DFT results

- NaCl-type Al0.67Sc0.33N with magnesium substituting for 4.17% of the cations and oxygen for 4.17% of the anions, stress-free, one quasi-random Al30Sc16Mg2N46O2 cell: HSE06 on r²SCAN+rVV10 geometries (remark: this method missed its lab check) calculated band gap (counting any defect levels) 2.63 eV
- gallium arsenide (GaAs), Re_Ga: G0W0 from r²SCAN + r²SCAN relaxation energies (remark: spin-orbit coupling matters here, and is left out; less sure for a partly filled d or f shell; not converged with the cell's size; not checked against measurements) charge-state transition level (+/0) referenced to the VBM 0.36 eV
- Pca2_1 ZrO2 (010) slab in vacuum (6 cation layers), polar axis c, with 2 NH3 taken up on each face per 27 Å² cell: r²SCAN+rVV10 (remark: not checked against measurements) average bond length of surface NH2 bonded to 1 metal atom 2.17 angstrom, mean QTAIM charge of surface NH2 with 1 nearest-neighbour cation -0.62 e, average bond length of surface NH3 bonded to 1 metal atom 2.37 angstrom, mean QTAIM charge of surface NH3 with 1 nearest-neighbour cation 0.04 e, mean bond distance from surface O to its 2 nearest-neighbor cations 2.04 angstrom, mean net Bader charge of surface O coordinated to 2 metal atoms -1.27 e
- the gas-phase dissociative electron attachment e⁻ + In(NMe2) → In + NMe2⁻: r²SCAN-D4//ωB97X-D3(BJ) (remark: not checked against measurements) 0 K thermochemical limit for the reaction 1.92 eV
- Ru(0001)-(2×2) with 0.25 ML of O in hcp sites, Mo atom (bonded to 2 O and 2 Cl, and to O of the surface) of intact adsorbed MoO2Cl2, coverage 0.99 per nm²: r²SCAN on r²SCAN+rVV10 geometries (remark: at best metastable, as a reacted form is lower) Bader effective charge of molybdenum in the ground state 2.26 e, atoms-in-molecules (AIM) charge on Mo with the core vacancy present and its charge counted 1.86 e, Mo local magnetic moment (spin part, ground state) 0.72 Bohr magnetons, Mo atomic spin moment (core-hole state) 0.00 Bohr magnetons, number of electrons gained by the adsorbate on core-hole formation from Bader analysis, which overestimates the charge transfer 1.11
- Sc-substituted Pbca Hf0.5Zr0.5O2 (antipolar orthorhombic), Sc/(all cations) = 6.25%, compensating O vacancy site fraction = 1.56%, clamped to the polar phase's (111) plane at -1% biaxial strain, in its own lowest orientation, one quasi-random Hf15Zr15Sc2O63 cell: DFT-LDA (remark: not checked against measurements) relative energy (polar Pca2_1 film = 0) -14.8 meV per formula unit
- amorphous indium gallium zinc oxide with an atomic ratio of In:Ga:Zn = 2:3:1, Ga atom (bonded to 4 O; 3.63 Å from the defect) at interstitial H (charge -1; as H on metal; nearest metals Ga at 1.6 Å, Zn at 1.7 Å, Ga at 2.5 Å, Ga at 3.0 Å and In at 3.0 Å): r2SCAN meta-GGA (remark: such values missed their lab check; a learned potential made the glass; usually not the lowest form at this charge; includes a lasting rearrangement of the glass) ⁷¹Ga quadrupole coupling C_Q (eQV_zz/h) -13.3 MHz, EFG tensor asymmetry 0.83
- B diffusion along the Σ11 symmetric tilt grain boundary of fcc Rh with boundary plane (113) and tilt axis [1-10]: DFT (PBEsol) (remark: the same calculation in r2SCAN missed its lab check) Q = E_f + E_m along [1-10] (E_f = 0 if no defect must form) 2.15 eV, Q = E_f + E_m along [33-2] (E_f = 0 if no defect must form) 2.53 eV, activation energy in the easiest direction minus the bulk value -0.15 eV, activation energy of the triple product sδD_gb minus that of bulk diffusion (easiest direction) -1.14 eV
- hydroxyl-terminated monoclinic HfO2(-111) with 2.3 terminal and 2.3 bridged OH per nm², band of the antisymmetric C-H stretch of CH3 bonded to Si (mixed with the antisymmetric C-H stretch of CH3 bonded to N; 5 modes per cell) at the reacting site after the step O-H* + SiMe2(NMe2)2 → O-SiMe2(NMe2)* + HNMe2, 1.3 nm² cell: r²SCAN+rVV10 (remark: not checked against measurements; the product may have lower forms) IR band intensity per simulation cell (electric field along the surface normal) 14 km/mol
- γ-TiAl(110) (Al-terminated) with an atomic I adlayer, 1.37 nm² cell: r²SCAN+rVV10//rev-vdW-DF2 (remark: not checked against measurements; may be far too high, as forms that rebuild the surface were set aside; the slab's lower magnetic state isn't used) mean energy of formation per adsorbate from I2(g) at 8.8 per nm² -1.32 eV
- a-SiO2 functionalized with OH at 4.1 groups/nm², C atom (in C2H6NSi; bonded to 3 H and N) of the adsorbed product of the step O-SiH(NMe2)2* → O-SiH(NMeCH2)* + HNMe2 (earlier: SiH(NMe2)3 binds at O-H and loses NMe2 as HNMe2), coverage 0.69 per nm²: PBEsol ΔSCF on r²SCAN+rVV10 geometries (remark: its lab check passed, but had no case like this; one small patch, and a learned potential made the glass; the surface is metastable, as it has a lower form; the product may have lower forms) C 1s core-level binding energy (CLBE, from the surface's pre-adsorption vacuum level, aligned to one measured peak) 291.33 eV
- amorphous HfO2 between TiN(001) electrodes with 5.2 more O per nm², Hf atom (bonded to 5 O at 2.00 to 2.14 Å and 1 F at 2.06 Å; bonded to the added F; 3.1 Å into the amorphous HfO2 from the electrode's outer plane) at interstitial F (2.5 Å into the amorphous HfO2 from the electrode's outer plane) in a stack: r²SCAN ΔSCF (remark: atoms' shifts narrowly missed their lab check; one small model of the interface; the stack has a lower, rebuilt form; includes a wider rearrangement of the stack; atoms move off their sites; the frozen core made Hf's shifts 21% too large in test molecules) Hf 4f BE shift vs. the same atom without the defect -0.24 eV